Calculations on TiNbO$_{4}$ (space group I-4m2) (biaxially strained by -0.8% in the (001) plane) with PBE yield a volume of 12.5 Å³/atom.
With PBEsol, we obtain for a two-dimensional (2D) nanosheet of HfZrSn$_{2}$Se$_{8}$ (uniaxial strain ε$_{xx}$ = +2.4%, x ∥ shortest lattice vector) a lattice constant a of 7.656 Å, a lattice constant b of 13.13 Å, a mean distance to the nearest neighbour of 2.686 Å, a height between the outermost atoms of 3.162 Å, a shortest distance from Hf to its first shell of neighbours of 2.668 Å and a longest distance from Hf to its first shell of neighbours of 2.686 Å.